Calculated properties

According to AM05, MgScRhSn in F-43m has a theoretical band gap of 0.0 eV.
According to LDA, InGaB₂Sb₄ in Amm2 (remark: without LO-TO splitting) has a highest zone-center phonon of 522 cm-1.
According to r²SCAN+rVV10, Pt₃Au in P4/mmm has a density of states within about 0.2 eV of the Fermi level of 1.410 states/eV per atom and a mean Fermi velocity of 3.379 10⁵ m/s.
At the r²SCAN+rVV10 level, SrLa₂ZrO₆ in R-3 shows an electron effective mass of 0.60 m_e.
At the HSE06 level, Ta₂TiNi in P4mm (on the lattice of Zr2TiNi) shows a density of states within about 0.2 eV of the Fermi level of 0.557 states/eV per atom and a mean Fermi velocity of 4.575 10⁵ m/s.
According to LDA, HgTeSe₂ in C2/m has a theoretical band gap of 0.3 eV.
At the HSE06 level, ordered CdI₀.₅Cl₁.₅ in Cm shows a theoretical band gap of 3.4 eV.
According to LDA, D03 Fe3Ga in Fm-3m (remark: without LO-TO splitting) has a highest zone-center phonon of 286 cm-1.
At the PET-OMAD-S (machine-learned potential) level, Hf₃MoN₄ in Pmm2 shows a formation energy of -1.5 eV/atom.
At the HSE06 level, LaYCu₂S₄ in P-3m1 shows a theoretical band gap of 3.0 eV.
According to PET-OMat-S (machine-learned potential), WNbAl₁₀ in P312 has an elastic constant C44 of 106.4 GPa, a Poisson's ratio (Hill average) of 0.176, a longitudinal speed of sound in a polycrystal of 6.960 km/s, a transverse speed of sound in a polycrystal of 4.365 km/s and an elastic Debye temperature of 569.9 K.
At the HSE06 level, ZrZn5 in Cmmm shows a bulk modulus of 90 GPa.
According to r2SCAN, WPdPt in Cmcm (+1.2% biaxial strain in the (100) plane) has a lowest optical phonon at the zone centre (negative if imaginary) of 79.39 cm⁻¹.
At the HSE06 level, ScMnNi4 in F-43m shows a theoretical band gap of 0.0 eV.
At the PET-OMat-S (machine-learned potential) level, LaAu₂Cu₂ in I4/mmm shows a lowest optical phonon at the zone centre (negative if imaginary) of 41.82 cm⁻¹.
According to PBEsol, niobium gallium carbide MAX phase (-0.75% biaxial strain in the (0001) plane) has a density of states within about 0.2 eV of the Fermi level of 0.419 states/eV per atom, an energy relative to the unstrained cell of 1.486 meV/atom and a mean in-plane stress, positive in tension of -2.269 GPa.
At the r2SCAN level, KSbO₂ in C2/c shows a bulk modulus of 32 GPa.
According to GFN1-xTB (tight binding), anti-rutile dititanium nitride has a lowest optical phonon at the zone centre (negative if imaginary) of -140.5 cm⁻¹.
At the PBEsol level, SrCaSn2TeS3 in Pm shows a volume of 27 Å³/atom.
According to PBEsol, Al₂NP in P3m1 has a bulk modulus of 117 GPa.
According to revM06, BaBi₂O₄ in R-3m has a theoretical band gap of 4.7 eV.
According to SevenNet-l3i5+D3(BJ) (machine-learned potential), Zr₃S₂Se₄ in R3 (at 1 GPa) has a volume of 23 Å³/atom.
At the HSE06 level, LaCu₃Al₂ in P6/mmm (remark: doubtful) shows a density of states within about 0.2 eV of the Fermi level of 0.458 states/eV per atom.
According to r²SCAN+SOC, AuPd₄In in P3m1 (on the lattice of AuAg4In) (remark: doubtful) has a density of states within about 0.2 eV of the Fermi level of 1.005 states/eV per atom.